First-principles data

crystal	space group	case	method	remark	result
C	Fd-3m	Al on C's site next to O on C's site, charge -2, spin 1/2, about C1 symmetry, nucleus: C with 1 O at 1.29 Å and 3 C at 1.50 to 1.53 Å, 3.0 Å from the atom with the most spin	PBEsol on HSE06 geometries	-	A_iso(¹³C) 22.6 MHz; b(¹³C) (where A∥ = a + 2b) 3.73 MHz; atomic spin population (Voronoi partitioning) 0.025 electrons
α-Al2O3	-	carbon–zirconium complex (C_Al–Zr_Al), charge +1, spin 1/2, about C3 symmetry, nucleus: C with 3 O at 1.39 Å, part of the defect and with the most spin	DD-PBE0 on HSE06 geometries	this charge is never the stable one	A_iso(¹³C) 505 MHz; b(¹³C) (where A∥ = a + 2b) 77.0 MHz; atomic spin population (Voronoi partitioning) 0.685 electrons
3C-SiC	F-43m	B on Si's site next to C on Si's site, 3C polytype, charge 0, spin 1/2, about Cs symmetry, nucleus: C with 1 C at 1.57 Å and 2 Si at 1.91 Å, with the most spin	DD-PBE0 on HSE06 geometries	-	A_iso(¹³C) 89.0 MHz; b(¹³C) (where A∥ = a + 2b) 59.3 MHz; atomic spin population (Voronoi partitioning) 0.642 electrons
monoclinic HfO2	P21/c	C on O's site next to Sc on Hf's site, charge +2, spin 1/2, on the O site with 3 Hf at a mean 2.08 Å, about C1 symmetry, nucleus: C with 2 O at 1.37 to 1.42 Å, 2 Hf at 2.29 to 2.44 Å and 1 Sc at 2.65 Å, part of the defect and with the most spin	r²SCAN on HSE06 geometries	in a test radical the isotropic part was over 25% off the all-electron value	A_iso(¹³C) 129 MHz; b(¹³C) (where A∥ = a + 2b) 61.4 MHz